First-principles data

We ran ωB97M-V without VV10//ωB97X-D3(BJ) on gaseous InF2(OH) (name: difluoro(hydroxo)indium) (remark: not checked against measurements) and found that its isotropic static electronic polarizability is 5.30 Å³.